Computed values

## Ti3Ru4Zn in R-3m
r2SCAN meta-GGA results
Bader partial charge averaged over Ti sites: 1.44 e
Bader partial charge averaged over Ru sites: -1.12 e
Bader partial charge averaged over Zn sites: 0.17 e

## Pd$_2$PtAg$_9$ in P4/mmm
r2SCAN meta-GGA results
formation energy per atom: -0.05 eV/atom